Calculated properties

According to r²SCAN, Nb2NiRh2 [C2/m] has a reflectivity for light of wavelength 450 nm of 58 %, a reflectivity for light of wavelength 550 nm of 61 %, a reflectivity for light of wavelength 633 nm of 61 % and a reflectivity for light of wavelength 650 nm of 61 %. According to r²SCAN, tetragonal Ir5Ti4Mg [P4/mmm, no. 123] has a reflectivity for light of wavelength 450 nm of 53 %, a reflectivity for light of wavelength 550 nm of 52 %, a reflectivity for light of wavelength 633 nm of 55 % and a reflectivity for light of wavelength 650 nm of 56 %. According to r²SCAN, orthorhombic BiZnTi4 [Cmmm, no. 65] has a reflectivity for light of wavelength 450 nm of 50 %, a reflectivity for light of wavelength 550 nm of 50 %, a reflectivity for light of wavelength 633 nm of 51 % and a reflectivity for light of wavelength 650 nm of 50 %. At the r²SCAN level, orthorhombic Sn2Au8Ca [Immm, no. 71] shows a reflectivity for light of wavelength 450 nm of 65 %, a reflectivity for light of wavelength 550 nm of 71 %, a reflectivity for light of wavelength 633 nm of 72 % and a reflectivity for light of wavelength 650 nm of 72 %. At the r²SCAN level, orthorhombic Ga4Ni5Ca2 [Fmmm, no. 69] shows a reflectivity for light of wavelength 450 nm of 42 %, a reflectivity for light of wavelength 550 nm of 53 %, a reflectivity for light of wavelength 633 nm of 59 % and a reflectivity for light of wavelength 650 nm of 60 %. At the r²SCAN level, orthorhombic AlCo2Sc [Pmma, no. 51] shows a reflectivity for light of wavelength 450 nm of 55 %, a reflectivity for light of wavelength 550 nm of 57 %, a reflectivity for light of wavelength 633 nm of 56 % and a reflectivity for light of wavelength 650 nm of 56 %. At the r²SCAN level, Zr4TiZn [Cmmm] shows a reflectivity for light of wavelength 450 nm of 57 %, a reflectivity for light of wavelength 550 nm of 59 %, a reflectivity for light of wavelength 633 nm of 60 % and a reflectivity for light of wavelength 650 nm of 60 %. At the r²SCAN level, tetragonal PdRhSc2 [P4/mmm, no. 123] shows a reflectivity for light of wavelength 450 nm of 28 %, a reflectivity for light of wavelength 550 nm of 45 %, a reflectivity for light of wavelength 633 nm of 51 % and a reflectivity for light of wavelength 650 nm of 52 %.